## clean (110) surface of InP, surface In atom (bonded to 3 P, and to Si of the adsorbate; 0.2 Å below the adsorbate-free surface's top heavy atom) beside the adsorbed product of the step Si2Cl6 → SiCl3* + SiCl3* (SiCl3 = trichlorosilyl), surface concentration Γ = 0.68 nm⁻²
r2SCAN+rVV10 results
remark: the product may have lower forms
minimum In–P bond length: 2.53 Å
d_max(In–P): 2.69 Å
d(In–Si_ads): 2.62 Å